First-principles data

At the ωB97M-V/SMD//B3LYP-D4 level, the second transition state in the aqueous cleavage of the Si-N bond of Si(OH)2-NH in the ring Si(OH)2NH(SiH2NH) (a cluster model of silicon nitride) by F⁻ (3 further explicit waters, etchant at 1 mol/L, associative path; at this point: Si-N breaks and 2 H transfers) shows a Si-N Wiberg bond order (bond to the leaving group) of 0.45, an intrinsic atomic orbital charge on the central Si of 1.84 e and an intrinsic atomic orbital charge on the leaving N of -1.10 e.
According to ωB97M-V/SMD//B3LYP-D4, the third transition state in the aqueous cleavage of the Si-N bond of Si(NHSiH3)3-NH2 (a cluster model of silicon nitride) by H3PO4 with H3O⁺ (3 further explicit waters, etchant at 1 mol/L, its parts already together, associative path; at this point: Si-N breaks) has a Si-N Wiberg bond order (bond to the leaving group) of 0.09, an intrinsic atomic orbital charge on the central Si of 1.79 e and an intrinsic atomic orbital charge on the leaving N of -0.87 e.
According to ωB97M-V/SMD//B3LYP-D4, the sixth intermediate in the aqueous cleavage of the Si-N bond of Si(NH2)2F-NHSiH3 (a cluster model of silicon nitride) by NH2OH (by its O) (3 further explicit waters, etchant at 1 mol/L, associative path; at this point: adduct) has a Si-N Wiberg bond order (bond to the leaving group) of 0.42, an intrinsic atomic orbital charge on the central Si of 1.81 e and an intrinsic atomic orbital charge on the leaving N of -0.92 e.
According to ωB97M-V/SMD//B3LYP-D4, the second transition state in the aqueous cleavage of the Si-N bond of Si(OH)2-NH in the ring Si(OH)2NH(SiH2NH)3 (a cluster model of silicon nitride) by HF2⁻ (3 further explicit waters, etchant at 1 mol/L, associative path; at this point: 2 H transfers) has a Si-N Wiberg bond order (bond to the leaving group) of 0.77, an intrinsic atomic orbital charge on the central Si of 1.83 e and an intrinsic atomic orbital charge on the leaving N of -1.18 e.
At the ωB97M-V/SMD//B3LYP-D4 level, the first intermediate in the aqueous cleavage of the Si-N bond of Si(NH2)2-NH in the ring Si(NH2)2NH(SiH2NH)2 (a cluster model of silicon nitride) by water (helped by H3PO4) (3 further explicit waters, etchant at 1 mol/L, associative path; at this point: adduct) shows a Si-N Wiberg bond order (bond to the leaving group) of 0.78, an intrinsic atomic orbital charge on the central Si of 1.72 e, an intrinsic atomic orbital charge on the leaving N of -1.19 e and a Si-O Wiberg bond order (new bond) of 0.34.
At the ωB97M-V/SMD//B3LYP-D4 level, the fourth transition state in the aqueous cleavage of the Si-N bond of Si(NH2)3-NHSiH3 (a cluster model of silicon nitride) by water (helped by H2PO4⁻) (3 further explicit waters, etchant at 1 mol/L, associative path; at this point: Si-N breaks) shows a Si-N Wiberg bond order (bond to the leaving group) of 0.08, an intrinsic atomic orbital charge on the central Si of 1.80 e and an intrinsic atomic orbital charge on the leaving N of -1.01 e.
According to ωB97M-V/SMD//B3LYP-D4, the fourth transition state in the aqueous cleavage of the Si-N bond of SiF2-NH in the ring SiF2NH(SiH2NH)2 (a cluster model of silicon nitride) by water (3 further explicit waters, in pure water, associative path; at this point: Si-N breaks) has a Si-N Wiberg bond order (bond to the leaving group) of 0.21, an intrinsic atomic orbital charge on the central Si of 1.94 e and an intrinsic atomic orbital charge on the leaving N of -0.99 e.
At the ωB97M-V/SMD//B3LYP-D4 level, the second transition state for cleavage of the Si-N bond in the silicon nitride cluster model SiF3-N(SiH3)2 by aqueous OH⁻ (3 further explicit waters, etchant at 1 mol/L, associative path; at this point: Si-O forms) shows a Si-N Wiberg bond order (bond to the leaving group) of 0.65, an intrinsic atomic orbital charge on the central Si of 1.93 e, an intrinsic atomic orbital charge on the leaving N of -1.34 e and a Si-O Wiberg bond order (forming bond) of 0.12.